At the r²SCAN+rVV10 level, a (210)-oriented B20 cobalt monosilicide surface (spin polarisation off) shows a γ_surf of 2.61 J m-2.
According to r2SCAN meta-GGA, the (010) surface of Mg17Zn5Ga2Se24 (Pm) (remark: perhaps lowered by a distortion) has a γ_surf of 0.54 J m-2.
At the r²SCAN+rVV10 level, a (001)-oriented C8 Cs1 Te1 surface (Pmmm) shows a γ_surf of 0.09 J m-2.
At the GGA-PBEsol level, a (112)-oriented Co1 Si1 Ta1 surface (Pnma) (spin polarisation off) shows a γ_surf of 2.89 J m-2.